Simulation summary

r2SCAN run on orthorhombic silicon carbodiimide nitride (Si₂CN₄) [Aea2], Cr_{C} finished: N_unpaired (q = +2) = 0.0, N_unpaired (q = +1) = 1, N_unpaired (q = 0) = 2, N_unpaired (q = -2) = 2, N_unpaired (q = -3) = 1, on-site magnetic moment of Cr in the +1 charge state, integrated over the PAW sphere = 1.12 μB